Simulation summary

According to r2SCAN+rVV10, Tl2PaBr6 [P2_1/c, No. 14] has an unsigned on-site spin magnetic moment (Pa, w/ SOC) of 0.89 μ_B and a total spin moment M_spin with spin–orbit coupling (SOC) of 0.94 μB per formula unit.
At the r²SCAN level, VSb2 [Fddd, No. 70] shows an unsigned on-site spin magnetic moment (V, w/ SOC) of 1.58 μ_B.
According to r2SCAN+rVV10, K2PaCl6 [C2/m] has an unsigned on-site spin magnetic moment (Pa, w/ SOC) of 0.85 μ_B and a total spin moment M_spin with spin–orbit coupling (SOC) of 0.94 μB per formula unit.
At the r²SCAN level, Fr2PuO4 [I4/mmm, No. 139] shows an unsigned on-site spin magnetic moment (Pu, w/ SOC) of 1.78 μ_B.
At the r²SCAN level, Fe2Pd8Pt [Immm, No. 71] shows an unsigned on-site spin magnetic moment (Fe, w/ SOC) of 3.55 μ_B, an unsigned on-site spin magnetic moment (Pt, w/ SOC) of 0.26 μ_B and a total spin moment M_spin with spin–orbit coupling (SOC) of 9.50 μB per formula unit.
According to r²SCAN, CmFe2AsN [Cmcm, No. 63] has a Cm spin moment magnitude (with SOC) of 6.32 μ_B, an unsigned on-site spin magnetic moment (Fe, w/ SOC) of 2.50 μ_B and a total spin moment M_spin with spin–orbit coupling (SOC) of 6.63 μB per formula unit.
According to r²SCAN, W8Mo2Fe [C2/m] has an unsigned on-site spin magnetic moment (Fe, w/ SOC) of 2.68 μ_B.
According to r²SCAN, Li4NpS5 [I4/m, No. 87] has an unsigned on-site spin magnetic moment (Np, w/ SOC) of 1.43 μ_B.
According to r2SCAN+U, Zn4Ni5Te3O18 [C2/c, No. 15] has an unsigned on-site spin magnetic moment (Ni, w/ SOC) of 1.69 μ_B.
According to r²SCAN, V2AuSn [I4/mmm, No. 139] has an unsigned on-site spin magnetic moment (V, w/ SOC) of 2.08 μ_B.
At the r²SCAN level, MoCr2Ir5 [Fmm2, No. 42] shows an unsigned on-site spin magnetic moment (Cr, w/ SOC) of 2.50 μ_B.
According to r²SCAN, VWPt4 [P4/mmm, No. 123] has an unsigned on-site spin magnetic moment (V, w/ SOC) of 1.27 μ_B.
According to r²SCAN, Ni2IrPt2 [R-3m, No. 166] has an unsigned on-site spin magnetic moment (Ni, w/ SOC) of 0.97 μ_B, an unsigned on-site spin magnetic moment (Ir, w/ SOC) of 0.55 μ_B, an unsigned on-site spin magnetic moment (Pt, w/ SOC) of 0.23 μ_B and a total spin moment M_spin with spin–orbit coupling (SOC) of 2.81 μB per formula unit.
According to r2SCAN+rVV10, Pd3VTe8 [C2/m, No. 12] has an unsigned on-site spin magnetic moment (V, w/ SOC) of 2.02 μ_B.
According to r2SCAN+rVV10, USn4Se7 [Cm, No. 8] has an unsigned on-site spin magnetic moment (U, w/ SOC) of 1.70 μ_B and a total spin moment M_spin with spin–orbit coupling (SOC) of 1.87 μB per formula unit.
At the r2SCAN+rVV10 level, K4ScNp3Se8 [R-3m] shows an unsigned on-site spin magnetic moment (Np, w/ SOC) of 3.59 μ_B and a total spin moment M_spin with spin–orbit coupling (SOC) of 11.63 μB per formula unit.
At the r²SCAN level, La2MnIr3Ge4 [P-4m2, No. 115] shows an unsigned on-site spin magnetic moment (Mn, w/ SOC) of 3.68 μ_B.
At the r2SCAN+U level, Bi2FeGaO6 [P1, No. 1] shows an unsigned on-site spin magnetic moment (Fe, w/ SOC) of 3.77 μ_B.
According to r2SCAN+U, SrCoPuO6 [P-31c, No. 163] has an unsigned on-site spin magnetic moment (Pu, w/ SOC) of 1.17 μ_B and a total spin moment M_spin with spin–orbit coupling (SOC) of 0.96 μB per formula unit.
According to r²SCAN, Heusler ScCo2Sn has an unsigned on-site spin magnetic moment (Co, w/ SOC) of 1.31 μ_B.
According to r²SCAN, NpCr2Si2C [P4/mmm, No. 123] has an unsigned on-site spin magnetic moment (Np, w/ SOC) of 3.12 μ_B, an unsigned on-site spin magnetic moment (Cr, w/ SOC) of 1.56 μ_B, an unsigned on-site spin magnetic moment (C, w/ SOC) of 0.23 μ_B and a total spin moment M_spin with spin–orbit coupling (SOC) of 7.00 μB per formula unit.
According to r²SCAN, Zr2V4Sn3C3 [C2/c, No. 15] has an unsigned on-site spin magnetic moment (V, w/ SOC) of 0.75 μ_B.
According to r²SCAN, TaCrPd6 [P4/mmm, No. 123] has an unsigned on-site spin magnetic moment (Cr, w/ SOC) of 3.55 μ_B.
According to r²SCAN, Sc12Co6Pt [Im-3] has an unsigned on-site spin magnetic moment (Sc, w/ SOC) of 0.16 μ_B, an unsigned on-site spin magnetic moment (Co, w/ SOC) of 0.82 μ_B and a total spin moment M_spin with spin–orbit coupling (SOC) of 0.13 μB per formula unit.